DFT results

With r²SCAN, we obtain for Ti2MnIr2PdAl2 [P-4m2] a volume per atom of 13.9 Å3/atom.
Calculations on MoCr2Ge [Ama2] (-3% biaxial strain in the (010) plane) with DFT-LDA yield a D(E) averaged from about 0.2 eV below to about 0.2 eV above EF of 0.676 states/eV per atom.
With r²SCAN, we obtain for UReB3 [P63/mmc] (+3.6% biaxial strain in the (0001) plane, other dimensions held) a softest optical mode frequency at q = 0 (negative if unstable) of 115.8 cm-1.
With DFT-LDA, we obtain for Bi₂SrO₄ [C2/m, No. 12] (at 2 GPa) (remark: doubtful) a hole effective mass (harmonic mean over directions) of 1.668 m₀.
Calculations on Ag₃AsO₄ [P4̄3n, No. 218] (at 2 GPa) with GGA-PBEsol yield a D(E) averaged from about 0.4 eV below to about 0.4 eV above EF of 0.314 states/eV per atom.
Calculations on IrCo2Pd2 [P4/n] with MACE-MPA-0 (machine-learned potential) yield a softest optical mode frequency at q = 0 (negative if unstable) of 66.07 cm-1.
Calculations on Pd₇Mn [R3̄m, No. 166] with DFT-LDA yield a magnetic moment of 0.00 μB per atom.
With B3PW91, we obtain for rocksalt SrO [Fm3̄m, No. 225] (remark: doubtful) a compression modulus of 92 GPa. In the lab, SrO (Fm-3m) shows a bulk modulus of 91.2 GPa (adiabatic).
Calculations on ZrBi₂Ag₂O₄Se₂ [I4/mmm, No. 139] (+1.5% biaxial strain in the (001) plane) with GGA-PBEsol yield a volume per atom of 16.5 Å3/atom.
Calculations on FeTaP [Pnma, No. 62] with LAK (remark: doubtful: it includes the strain energy of another functional's geometry) yield a formation enthalpy of -0.48 eV per atom.
Calculations on NiSrO₂ [Cmcm, No. 63] with GGA-PBEsol yield a magnetic moment of 0.41 μB per atom.
With DFT-LDA, we obtain for AsSbSeTe2 [C2] (at 1 GPa) a calculated band gap of 0.00 eV.
Calculations on W₂TaC₂ [R3̄m, No. 166] with GGA-PBEsol yield a formation enthalpy of -0.27 eV per atom.
Calculations on Pb₂H₂Cl₄ [P2₁/c, No. 14] with rMS-RPBEl yield a hole effective mass (harmonic mean over directions) of 1.325 m₀.
Calculations on C₃S₈ [P1̄, No. 2] (at 4.5 GPa) with DFT-LDA yield a calculated minimum direct band gap of 1.166 eV.
Calculations on Sn2Te2Se [Cmc21] (on the lattice of Ge2Te2Se) with GGA-PBEsol yield a D(E) averaged from about 0.2 eV below to about 0.2 eV above EF of 0.369 states/eV per atom.